{"compound": "ZrMoC2", "space_group": "R-3m", "method": "r2SCAN", "quadrupole coupling size (Mo) [MHz]": 4.04, "highest NQR line (Mo) [MHz]": 1.21, "field gradient Vzz (C) [×10²¹ V/m²]": -0.41, "field gradient's asymmetry (C)": 0.00}
{"compound": "BaCeCuS4", "space_group": "P21/m", "method": "r2SCAN", "interband ε2 (0.5 eV)": 8.2, "interband ε2 (0.75 eV)": 16, "interband ε2 (1 eV)": 10, "interband ε2 (1.25 eV)": 9.2, "interband ε2 (1.5 eV)": 9.0, "interband ε2 (2 eV)": 4.6}